Calculated properties

PdAgF4 [P21/c], neutral Pd interstitial, 24-atom cell
functional: PBEsol
remark: doubtful: the average over energy may be far from the value at the Fermi level itself, and can even change the other way
density of states within about 0.4 eV of the Fermi level: 0.422 states/eV per atom

Cs2Mg2Zn6As3P3 [C2]
functional: PBEsol
volume: 22.5 Å³/atom

CaNi4Au8 [No. 12], substitutional Cu on the Au site (14-fold site), substitution level 1/16
functional: r2SCAN
density of states within about 0.4 eV of the Fermi level: 0.719 states/eV per atom

SrY4In5(101) surface [No. 123], 11.1 Å thick film
functional: HSE06
work function: 3.28 eV

CdZnO2 [Pna21], (100) surface, 8.8 Å film
functional: HISS
ionization potential: 6.75 eV

Ti3AuAl2 [Cmmm], (010) surface, 17.6 Å film
functional: MS-PBEl
density of states within about 0.2 eV of the Fermi level: 1.057 states/eV per atom

Cr2AlC [R-3m], (11-20) surface, 7.0 Å film
functional: HSE06
remark: doubtful
work function: 4.01 eV

B20 PdAl(110) surface, 10.3 Å thick film
functional: HSE06
calculated band gap: 0.00 eV

Ca2GaSi [No. 38]
functional: PBEsol
density of states within about 0.2 eV of the Fermi level: 0.334 states/eV per atom
mean Fermi velocity: 4.084 10⁵ m/s

Sc2Pd2Sn [R-3m], (0001) surface, 14.7 Å film
functional: LDA
remark: doubtful: it includes the strain energy of another functional's geometry
surface energy: 1.52 J/m2

RbBiF6(11-20) surface [No. 148], 11.7 Å thick film
functional: r2SCAN
mean distance to the nearest neighbour: 2.118 Å
distance between the film's outermost nuclei: 10.81 Å
shortest distance between two atoms: 1.993 Å

NaSrBi [No. 189]
functional: WC
formation energy: -0.83 eV/atom

ordered In1.5Al0.5O3 [No. 187], substitutional Se on the O site (next to 4 In), substitution level 1/18
functional: MACE-MPA-0 (machine-learned potential)
substitution energy: 2.44 eV

La3YO6 [No. 148], substitutional Lu on the La site, substitution level 1/12
functional: HSE06
calculated widest gap near the Fermi level: 5.338 eV
calculated gap between filled and empty levels: 5.338 eV

Nb2Mo2O11 [No. 166]
functional: rVV10
volume: 15.8 Å³/atom

SrTeO4 [No. 13]
functional: HISS
calculated smallest direct gap: 4.858 eV

Pb7S4Se3 [No. 1], substitutional Te on the Se site (site 2 of 3), substitution level 1/6
functional: r2SCAN+rVV10
calculated widest gap near the Fermi level: 0.319 eV
calculated gap between filled and empty levels: 0.319 eV

YCuS2(11-20) surface [No. 156], 3.9 Å thick film
functional: r2SCAN
electron affinity: 2.73 eV

Li4BaBi2(11-20) surface [No. 166], 12.1 Å thick film
functional: HSE06
calculated band gap: 1.07 eV

Fe3PdNi4 [No. 51], substitutional Co on the Fe site (site 3 of 3), substitution level 1/12
functional: r2SCAN+rVV10
remark: doubtful: it includes the strain energy of another functional's geometry
substitution energy: 0.24 eV

trirutile NiTa2O6, substitutional Te on the Ta site, substitution level 1/8
functional: PBEsol+DMFT
largest lasting moment of a d shell in the paramagnet: 1.865 μB
largest instantaneous moment of a d shell: 1.906 μB

Ba2BiNbO6 [C2/c], Zr substituting for Bi, 1 in 4
functional: vdW-DF
net spin moment of the cell: 0.995 μB
largest spin moment on one atom: 0.459 μB

Cd2Zn4S5Se [No. 8], neutral Cd interstitial, 36 atoms per supercell, pure elements as reference
functional: PET-OMat-S+D3(BJ) (machine-learned potential)
formation energy: 3.00 eV

Zr4N4TeSe [C2/m]
functional: r2SCAN
energy of mixing from Zr2N2Se and Zr2N2Te in the P63/mmc structure: 16.96 meV/atom